DFT results

PET-OMat-S (machine-learned potential) run on Au4Cu4In [I4/m], (100) surface, 12.1 Å film finished: surface energy γ = 1.0 J/m^2
OFR2 run on Ti₂GaGe₃ (110) [Amm2], 7.7 Å film (remark: doubtful: it includes the strain energy of another functional's geometry) finished: surface energy γ = 1.4 J/m^2
LDA run on V₃Si₂ (100) [P4/mbm], 6.3 Å film (remark: doubtful: it includes the strain energy of another functional's geometry) finished: surface energy γ = 3.2 J/m^2
PBEsol run on RbGeSbBr₆ (112̄0) [P312], 10.8 Å film finished: surface energy γ = 0.1 J/m^2
HSE12 run on Bi2S3 [R-3c], (0001) surface, 12.4 Å film (remark: doubtful: it includes the strain energy of another functional's geometry) finished: surface energy γ = 0.3 J/m^2
MACE-MPA-0 (machine-learned potential) run on Ca₂O₂Cl₃ (010) [C2/m], 4.0 Å film finished: surface energy γ = 0.2 J/m^2
r²SCAN+rVV10 run on ScCuOS (112̄0) [R3̄m], 7.2 Å film finished: surface energy γ = 1.0 J/m^2
r²SCAN+SOC run on V₃Ru (001) [Cmcm], 4.2 Å film finished: surface energy γ = 3.0 J/m^2
PBEsol run on V₁₁Cr (010) [Cmmm], 6.3 Å film finished: surface energy γ = 2.8 J/m^2
PBEsol run on KLiRhF6 [P312], (11-20) surface, 7.8 Å film finished: surface energy γ = 0.8 J/m^2
SCAN+rVV10 run on InGaSb₂ (110) [Pmc2₁], 7.7 Å film (remark: doubtful: it includes the strain energy of another functional's geometry) finished: surface energy γ = 0.5 J/m^2
r²SCAN+rVV10 run on RuIn₃ (100) [P4₂/mnm], 17.5 Å film (remark: doubtful: it includes the strain energy of another functional's geometry) finished: surface energy γ = 1.7 J/m^2
r²SCAN run on BaSr₃S₄ (110) [P4/mmm], 12.2 Å film finished: surface energy γ = 0.4 J/m^2
PBEsol run on Ba4BiI5 [Immm], (100) surface, 7.7 Å film finished: surface energy γ = 0.4 J/m^2
SevenNet-l3i5 (machine-learned potential) run on Heusler TaNi₂Al (110), 6.3 Å film finished: surface energy γ = 1.7 J/m^2
LDA run on KGaH₂ (001) [Cmcm], 4.5 Å film (remark: doubtful: it includes the strain energy of another functional's geometry) finished: surface energy γ = 0.5 J/m^2
HSE06 run on Sc₄ZnC₂Bi (112̄0) [P6̄m2], 8.4 Å film (remark: doubtful: it includes the strain energy of another functional's geometry) finished: surface energy γ = 1.3 J/m^2
PBEsol run on Hf₃P (100) [I4̄], 10.6 Å film finished: surface energy γ = 2.2 J/m^2
r²SCAN run on ScHf₂Rh₄Zn (101̄0) [R3̄m], 5.2 Å film finished: surface energy γ = 2.0 J/m^2
r²SCAN run on SrIn8 [I4/mmm], (100) surface, 4.9 Å film finished: surface energy γ = 0.5 J/m^2
LDA run on ZrPd₂In (110) [Fm3̄m], 4.6 Å film (remark: doubtful: it includes the strain energy of another functional's geometry) finished: surface energy γ = 1.7 J/m^2
PBEsol run on RuPtAl4 [R-3m], (11-20) surface, 6.2 Å film finished: surface energy γ = 1.5 J/m^2
r²SCAN run on PtNiO₂ (112̄0) [R3̄m], 4.3 Å film (remark: not the ground state; doubtful: the cell isn't fully relaxed) finished: surface energy γ = 1.5 J/m^2
LDA run on Ta₂Nb₅ (0001) [R3̄m], 13.3 Å film (remark: doubtful: it includes the strain energy of another functional's geometry) finished: surface energy γ = 3.0 J/m^2